crystal	space group	case	method	remark	result
C<sub>2</sub>H<sub>4</sub> adsorbate on Si(111) with a complete Si–Cl termination layer	-	coverage 0.87 per nm², intact	r²SCAN+rVV10	-	net atoms-in-molecules (Bader) charge on the adsorbate 0.00 e; adsorption-induced vacuum level shift -0.01 eV
subsurface interstitial F under the Ru(0001) surface	-	the most weakly bound atom of an adsorbed layer of 5.2 F atoms/nm² (3 per cell), with the others left on the surface, most stable site 2.15 to 4.3 Å deep	rev-vdW-DF2	metastable, as a structure with a displaced host atom lies lower	maximum displacement of a substrate atom due to all F atoms in the supercell 0.28 Å; F-induced host strain energy (supercell total for all F atoms) 2.90 eV
amorphous oxide with a metal composition of In:Ga:Zn = 4:2:3	-	O atom (neighbours In at 2.09 Å (which has 5 O), In at 2.21 Å (6 O), In at 2.27 Å (6 O), In at 2.28 Å (6 O)), defect-free, quenched sample 5, 1 eV broadening, energy scale calibrated to ZnO's measured peak	r²SCAN with a full core hole	not checked against measurements; a learned potential made the glass	O K-edge absorption intensity at the top of peak 1 of 4 (as a cross section) 0.76 Mb; X-ray absorption cross-section σ at the 2nd of 4 O K-edge peaks 0.77 Mb; O K-edge XANES peak cross-section (peak 3 of 4) 0.81 Mb; oxygen K-edge X-ray absorption cross section at peak 4 of 4 0.35 Mb
pristine (0001) facet of α-phase Al<sub>2</sub>O<sub>3</sub>	-	O atom (bonded to W, and to Al of the surface) of intact adsorbed WOCl4, coverage 0.73 per nm²	HSE06 ΔSCF on r²SCAN+rVV10 geometries	its lab check passed, but had no case like this; partly dissociated, with a bond stretched by over 18%; at best metastable, as a reacted form is lower; a bond of the surface opens; less sure, as electrons probably drifted into a level that the hole pulls down	O 1s core ionization energy (relative to the vacuum level of the surface with no adsorbate, calibrated using one experimental peak) 537.60 eV; binding energy offset of the oxygen 1s photoemission peak from the substrate's own peak 2.37 eV
Sb substituting for Si at the coincidence NiSi<sub>2</sub>–TiN interface (Si-terminated NiSi<sub>2</sub>(111), N-terminated TiN(111))	-	one solute atom per 0.88 nm², matched at 7:12 surface cells, rotated by 10.9°, TiN strained by -2.8% and -2.8%	r²SCAN	not checked against measurements; an idealized interface, with no sites tried inside the TiN; the fracture surfaces are metastable; the conductor would break within itself first	energy of segregation to the TiN free surface created by fracture, from a substitutional site in bulk NiSi<sub>2</sub> (negative if exothermic) -3.32 eV
amorphous oxide with a metal composition of In:Ga:Zn = 1:1:2	-	Ga atom (with a share of the trapped electrons; neighbours O at 1.85, 1.90 and 1.92 Å; nearest metal Zn at 2.57 Å; 1.43 Å from the defect) at an O vacancy (charge 0; the missing O was bonded to 1 Ga and 3 Zn; nearest metals Ga at 1.4 Å, Zn at 1.7 Å, Zn at 1.7 Å, Zn at 2.3 Å and Zn at 3.3 Å)	r²SCAN ΔSCF	not checked against measurements; a learned potential made the glass	core-electron binding energy shift ΔCEBE of Ga 2p from the Ga mean in the defect-free film -0.37 eV
SnS-type Pb<sub>2</sub>SeTe monolayer, PbSe side up and PbTe side down	-	uniform polarization reversal at fixed lattice, s is the path length over all atoms	r²SCAN+rVV10	not checked against measurements	polar displacement of the metal atoms along the armchair direction at s = 0.06 Å 0.15 Å; polar displacement of the metal atoms along the armchair direction at s = 0.12 Å 0.12 Å; polar displacement of the metal atoms along the armchair direction at s = 0.19 Å 0.08 Å; polar displacement of the metal atoms along the armchair direction at s = 0.25 Å 0.04 Å; polar displacement of the metal atoms along the armchair direction at s = 0.32 Å -0.02 Å; polar displacement of the metal atoms along the armchair direction at s = 0.39 Å -0.07 Å
Zn on the Cu sublattice at the Σ5 (310)[001] symmetric tilt GB of θ-phase CuAl<sub>2</sub>	-	one solute atom per 0.91 nm²	r²SCAN	not checked against measurements	Rice-Wang embrittlement energy per solute atom, signed negative for embrittlers and positive for cohesion enhancers, solute at its lowest-energy site on either fracture surface -0.67 eV; change in work of separation per unit area (solute at its most stable site on either fracture surface) -0.12 J/m^2; surface segregation energy from a substitutional site in bulk CuAl<sub>2</sub>, solute at its most stable site on either fracture surface (negative if bound) -0.69 eV
amorphous oxide with a metal composition of In:Ga:Zn = 1:3:2	-	O atom (bonded to 1 In, 1 Ga and 2 Zn; 3.57 Å from the defect) at an O vacancy holding one H (charge -1; as H on metal; the missing O was bonded to 2 Ga and 1 Zn; nearest metals Ga at 1.6 Å, Zn at 1.7 Å, Ga at 1.9 Å, Ga at 2.9 Å and Zn at 3.4 Å)	LAK on r²SCAN geometries	such values missed their lab check; a learned potential made the glass; it may ionize in a larger cell; metals trap two of the electrons, and in HSE06 such forms are almost never as stable as charge +1	electric quadrupole coupling constant C_Q of the O-17 nucleus 2.70 MHz
initially bare CoSi2(111), ending in a Si-Co-Si trilayer, after adsorbing 0.9 Cl per nm²	-	removal of one surface atom as Co(g), 1.10 nm² cell	RPBE//r²SCAN+rVV10	not checked against measurements; an upper bound	E<sub>rem</sub>, lowest value among the sites found, any ligands sourced from the surface 5.44 eV
Zn on Hf's site near the interface of amorphous HfO2 on amorphous InGa3Zn2O8	-	5.6 Å into the amorphous HfO2 from interface 2, at a site bonded to 7 O	HSE06	one site in one model; the glass itself may hold the carrier; includes a wider rearrangement of the stack; involves a charge at which the stack's own anions bond to each other; not converged with the cell's size; this method missed its lab check; includes rebonding	total mass-weighted displacement, +2/0 17.8 amu^½ Å
Ge(111)-H surface with 9.6 nm⁻² of additional adsorbed H on top of one H per top Ge atom	-	removal of one surface atom as GeH3(g), 1.25 nm² cell	HSE06//r²SCAN+rVV10	not checked against measurements; a rebuilt layer, which a real surface needn't reach; an upper bound	E<sub>rem</sub>, lowest value among the sites found, any ligands sourced from the surface 3.15 eV
an N vacancy with added H near the interface of SiO2 on the polar faces of GaN	-	1.3 Å into the GaN from interface 1, the Ga face, (0001), of GaN against SiO2	HSE06	one site in one model; its depth differs with its charge	total spin magnetic moment (q = +2) 0.00 μB; nearest-neighbor distance of the H atom, to Ga, charge state +2 1.523 Å; q<sub>IAO</sub>(H), charge state +2 -0.07 e
ZrSiO4	I41/amd	S on O's site next to a vacancy of O, in the lowest form on its migration path	GGA-PBEsol	not checked against measurements	lowest of the three principal elastic dipole components, charge +2, Fermi level pinned to the VBM (positive = lattice dilation) 2.8 eV; elastic dipole P<sub>mid</sub> (intermediate eigenvalue, positive for outward expansion of the crystal), charge +2, E<sub>F</sub> = VBM 11.2 eV; largest principal value of the elastic dipole tensor in charge state +2 with the Fermi level at the VBM (positive for lattice expansion) 18.8 eV
(0001)-oriented wurtzite Al<sub>0.75</sub>Y<sub>0.25</sub>N between short-circuited hafnium-terminated HfN(111) electrodes	-	8 cation planes thick, ordered alloy with zigzag chains of the rarer cation, rock-salt HfN strained to fit the film, abrupt single-domain model, at the interface that the polarization points away from	r²SCAN+rVV10	not checked against measurements	out-of-plane separation Δz between the film's outermost cations and the electrode's terminating plane 2.66 Å; buckling of the interfacial electrode plane 0.07 Å; areal charge density σ of the nearer electrode half from Bader analysis 4.50 e/nm²; mean N Bader charge (outermost N sites of the film) -2.16 e; greatest out-of-plane protrusion of the film's N atoms past its interfacial cation layer 0.65 Å
cubic gallium arsenide	-	complex formed by nitrogen on the arsenic site and selenium on the arsenic site, charge +1, Cs symmetry, local vibrational mode: the 2nd highest of 3	RPBE at r²SCAN's lattice	-	harmonic vibrational frequency (64-site supercell, single k-point) 452 cm⁻¹
aqueous-phase H<sub>2</sub>SO<sub>5</sub> oxidation of the SiH(SiH<sub>3</sub>)(OH)-SiH<sub>3</sub> cluster model of Si at its Si-Si bond	-	3 further explicit waters, etchant at 1 mol/L, its parts already together, multistep oxidation	ωB97M-V/SMD//B3LYP-D4	this method missed its lab check; probably too high, as this functional overestimates saddles with a long O-O bond	gas-phase electronic energy component of the Gibbs free energy of activation at 25 °C 78.1 kJ mol⁻¹; solvation contribution to the Gibbs free energy of activation (implicit solvent, 25 °C) -30.8 kJ mol⁻¹; zero-point component ΔE<sub>ZPE</sub> of the Gibbs activation energy at 25 °C -3.3 kJ mol⁻¹; thermal enthalpy term in the activation free energy at 25 °C 3.7 kJ mol⁻¹; entropic component of the activation free energy (−TΔS, 25 °C) 44.3 kJ mol⁻¹
gas-phase conversion of Ti(NH<sub>2</sub>)I<sub>3</sub> to Ti(NH<sub>2</sub>)<sub>2</sub>I<sub>2</sub> via protonolysis by NH<sub>3</sub> with release of HI	-	-	ωB97X-D3(BJ)	-	length of the reacting Ti–I bond in the first reactant 2.53 Å; Mayer bond order in reactant 1 of the Ti–I bond involved in the reaction 1.20; net charge on the Ti atom in reactant 1 by Hirshfeld partitioning 0.29 e; second reactant's reacting H–N bond length 1.01 Å; Mayer bond order of the reacting H-N bond in the second reactant 1.00
aqueous-phase reaction of Al(OH)₂(OAlCl₂(H₂O))(H₂O) with H₂O₂ to give AlCl₂(OOH)(H₂O) and Al(OH)₃(H₂O)	-	undissociated species, c = 1 mol/L, pure H2O as implicit solvent only	ωB97M-V/SMD//B3LYP-D4	checked against only a few measurements	Δ<sub>r</sub>G(25 °C) 56.7 kJ mol⁻¹; electronic energy change of the reaction 72.0 kJ mol⁻¹
amorphous Ga-Zn-O with Ga:Zn = 1:2	-	O atom (bonded to 2 Ga and 1 Zn at 1.86 to 1.97 Å), defect-free, quenched sample 5	HSE06 on r²SCAN geometries	such values missed their lab check; a learned potential made the glass	electric quadrupole coupling constant C_Q of the O-17 nucleus 4.91 MHz
transition state of the gas-phase oxidative addition Rh(Me-amd)(CO)2 + CH3CH2I → Rh(Me-amd)(C2H5)I(CO)2	-	singlet path; Me-amd: N,N'-dimethylacetamidinate	ωB97X-D3(BJ)	-	magnitude of the imaginary vibrational frequency 468 cm⁻¹; Hirshfeld fragment charge (first reactant) 0.02 e
the aqueous cleavage of the Si-N bond of SiF3-NHSi(OH)3 (a cluster model of silicon nitride) by water	-	3 further explicit waters, in pure water, associative path	r²SCAN-D4/SMD//B3LYP-D4	this method missed its lab check	ΔG<sub>RC</sub> relative to isolated reactants (T = 25 °C) -0.3 kJ mol⁻¹; Gibbs free energy change at 25 °C from the separated reactants to transition state 1 (Si-O bond-forming step) 15.9 kJ mol⁻¹; Gibbs free energy of the first intermediate (adduct) relative to the separated reactants at 25 °C -4.5 kJ mol⁻¹; G(INT2, adduct) − G(separated reactants) at 25 °C -0.2 kJ mol⁻¹; relative Gibbs energy of the third transition state (hydrogen transfer, 25 °C, separated reactants = 0) 2.6 kJ mol⁻¹; Gibbs free energy change for forming the third intermediate (adduct) from the isolated reactants at 25 °C -26.4 kJ mol⁻¹
amorphous GeS2	-	reaction S-S + H2O → S-OH + H-S of one molecule with one S-S bond, at one 2.02 Å bond picked as typical, with the attacked S bonded to 1 S and 1 Ge, and the leaving S to 1 S and 1 Ge at an angle of 105° to the bond	r²SCAN+rVV10	this method missed its lab check on reaction energies; a learned potential made the glass	change in Gibbs free energy on reaction at 1 bar per gaseous species and 25 °C 1.07 eV; change in Gibbs free energy on reaction at 1 bar per gaseous species and 400 °C 1.62 eV; change in Gibbs free energy on reaction at 1 bar per gaseous species and 900 °C 2.31 eV
2H-molybdenum diselenide	P6<sub>3</sub>/mmc	potassium on the molybdenum site, with the pure elements as reservoirs	r²SCAN+rVV10 with HSE06 band edges	not checked against measurements	defect formation energy E^f for a mid-gap Fermi level 6.10 eV; defect charge state q (E<sub>F</sub> at midgap) -1 e
the reaction AlI3* → AlI2* + I* on Al-terminated Al3Ta(110) precovered with 8.6 Cl per nm²	-	1.4 nm² cell	rev-vdW-DF2	this method missed its lab check on clean surfaces' barriers; the layer has a lower arrangement that the search missed; the surface itself rearranges; counts from the reactant's rearranged layer; may include a further rebuilding of the surface; it binds differently on the clean surface	transition-state energy relative to that on the clean surface, both referenced to the gas phase 2.77 eV
adsorbate-free anatase TiO<sub>2</sub>(001)	-	etch step *TiF2 + HF(g) → *TiF2-F + H (on 1 F) (HF splitting its H-F bond; once the site has reacted with 2 HF), 1.28 nm² cell	r²SCAN+rVV10	other bonds change too; the product isn't quite the equation's; the surface is metastable, as it has a lower form	zero-point energy correction to the reaction energy, from separated reactants to product 0.07 eV
gaseous GaH3(PMe3)	-	name: trihydrido(trimethylphosphine)gallium	binary-encounter-Bethe (BEB) theory on G0W0 levels//ωB97X-D3(BJ)	not checked against measurements	peak position of the electron-impact ionization cross section 69 eV
SnO<sub>2</sub> (amorphous)	-	reaction Sn-O + HBr → Sn-Br + H-O of one molecule with one Sn-O bond, at one 2.05 Å bond picked as typical, with the attacked Sn bonded to 6 O, and the leaving O to 3 Sn at angles of 102° and 130° to the bond, at the transition state	r²SCAN+rVV10	a learned potential made the glass; other bonds change too	imaginary frequency ν‡ with the rest of the glass network frozen 573 cm⁻¹; Sn–O distance for the scissile bond (attacked to departing atom) 2.79 Å; Sn–Br_mol distance at the attacked Sn 2.67 Å; Br(molecule)–H(transferred) distance 1.46 Å; leaving O–transferred H separation 1.80 Å
a shorted capacitor of polar (Pca21) Hf0.5Zr0.5O2 (001) between O-ended RuO2(100) electrodes	-	8 cation planes thick, ordered alloy, rutile RuO2 strained to fit the film, abrupt single-domain model, polarization counted from cubic fluorite, with 1/2 H added for each outermost cation at its top interface, polarized toward the top interface	TASK on r²SCAN+rVV10 geometries	not checked against measurements; an electrode reconstructed; sensitive to spin	E<sub>z</sub> in the film (+z along the out-of-plane polarization) -8.5 MV/cm
OH-terminated amorphous SiO<sub>2</sub> (4.1 OH nm⁻²)	-	C atom (in C6H6N; bonded to H and 2 C; one of 5 alike) of the adsorbed product of the step OH* + aniline → NHPh* + H2O, coverage 0.69 per nm²	r²SCAN ΔSCF on r²SCAN+rVV10 geometries	not checked against measurements; one small patch, and a learned potential made the glass; the surface is metastable, as it has a lower form; the product may have lower forms	core-level C 1s binding-energy shift (relative to C bonded to H and 2 C in gaseous aniline, C-C 1.39 to 1.40 Å) 0.11 eV; initial-state part of the C 1s shift (relative to C bonded to H and 2 C in gaseous aniline, C-C 1.39 to 1.40 Å) 0.77 eV; final-state (screening) part of the C 1s shift (relative to C bonded to H and 2 C in gaseous aniline, C-C 1.39 to 1.40 Å) -0.66 eV
wurtzite aluminum nitride	-	calcium on the aluminum site, charge 0, spin 1/2, about Cs symmetry, nucleus: Al with 4 N at 1.86 to 1.94 Å, 1.94 Å from the atom with the most spin	PBEsol on HSE06 geometries	the isotropic part lacks core polarization	a<sub>iso</sub>(²⁷Al) -15.0 MHz; ²⁷Al anisotropic hyperfine constant b (A∥ = a + 2b) 0.62 MHz
orthorhombic dimolybdenum carbide	Pbcn	fluorine interstitial, another low site, F next to 6 Mo and 5 C, 1.87 Å from the nearest ideal Mo site	r²SCAN	not checked against measurements	ZPE-uncorrected site energy measured from the r2SCAN-preferred fluorine site (coordination of 3 Mo and 1 C) 0.12 eV